First-principles data

ZrIr3 on Si(110) by r²SCAN with HSE06 band edges (remark: this method failed its lab check) → n-type Schottky barrier 0.35 eV, p-type Schottky barrier 0.77 eV
P21/c Ba3P14(011) on Pmc21 AlInN2(110) [wurtzite (10-10)] by r²SCAN+rVV10 → work of separation 0.75 J/m², shortest film–substrate distance 1.76 Å, interface dipole Δ 0.82 eV
amorphous Al0.7Nb0.3O1.8 on 4H-SiC by dielectric-dependent PBE0 (remark: a learned potential made the glass) → calculated gate dielectric bandgap 5.993 eV
P63mc Ru7B3(10-10) on I4/mmm Ba4As2O(001) by r²SCAN+rVV10 (remark: this method failed a lab check: work of separation) → work of separation 1.99 J/m²
Hf5Si3/Si(001) Schottky junction, with interfacial Er by DFT-r2SCAN → specific interface energy γ_i 0.61 J/m²
Te_Si at the C49-TiSi2(131)/Si(111) interface, 1.3×10¹⁴ atoms/cm² by DFT-HSE06 (remark: the reference site may not be converged; an idealized interface; the same calculation in r2SCAN failed its lab check) → dopant segregation energy (interface minus Si bulk) -2.29 eV, difference in dopant formation energy, interface minus bulk C49-TiSi2 -2.35 eV, energy change on moving the impurity from the interior of Si to the interior of C49-TiSi2 0.06 eV
TaC on GaN(000-1) by r²SCAN with HSE06 band edges (remark: this method failed its lab check) → n-type Schottky barrier 0.84 eV, p-type Schottky barrier 2.32 eV
P6/mmm YGa2(0001) on R-3m BaTiF6(11-20) by r²SCAN+rVV10 (remark: this method failed a lab check: work of separation) → work of separation 1.52 J/m²
cubic Fe4N(111) on hexagonal WS2(0001) by r²SCAN+rVV10 → shortest film–substrate distance 2.31 Å, interface dipole Δ 0.17 eV
Cu(001) on bismite-structured Bi2O3(010) by r²SCAN+rVV10 (remark: this method failed a lab check: a work of adhesion's change between two substrates) → work of separation 0.79 J/m², W_adh (upper limit 2 × metal surface energy) 0.79 J/m², wetting angle 127 degrees
WC/AlGaN2(10-10) Schottky junction by DFT-r2SCAN → specific interface energy γ_i 3.43 J/m²
P42/m PdS(110) on P213 RuSi(110) by r²SCAN+rVV10 → work of separation 2.12 J/m², shortest film–substrate distance 2.19 Å, interface dipole Δ 0.52 eV
hexagonal TaS2(0001) on hexagonal Pd2Si(0001) by r²SCAN+rVV10 → work of separation 1.59 J/m², shortest film–substrate distance 2.26 Å, work function of the film minus that of the substrate 1.39 eV
cubic BaO(100) with a rhombohedral KLaTe2(11-20) overlayer by r²SCAN+rVV10 with HSE06 band edges → band offset VBM(film) − VBM(substrate) 1.45 eV, band offset CBM(film) − CBM(substrate) 0.18 eV
amorphous Al2O3 on monolayer MoSe2 by dielectric-dependent PBE0 (remark: a learned potential made the glass; this method failed its lab check) → calculated gate dielectric bandgap 7.250 eV
D03 LaMg3(110) on rhombohedral Sb2Te3(0001) by r²SCAN+rVV10 (remark: this method failed a lab check: work of separation) → work of separation 1.35 J/m²